{"formula": "the aqueous reaction H2O + SiH(SiH3)2(OSiH3) → SiH(OH)(SiH3)(OSiH3) + SiH4", "case": "undissociated molecules at 1 mol/L in pure water, no explicit solvent", "xc": "PBE0-D3(BJ)/SMD//B3LYP-D4", "remark": "checked against only a few measurements", "Δ_rG(25 °C) [kJ mol⁻¹]": -87.8}
{"formula": "gas-phase reaction RhF6 → RhF5 + F", "xc": "a collision-limit estimate on r2SCAN-D4//PBE0-D3(BJ) with Lindemann falloff", "remark": "not checked against measurements", "log10 of the upper-bound rate coefficient in s⁻¹ (300 °C, 100 Pa N2 buffer gas)": -6.3}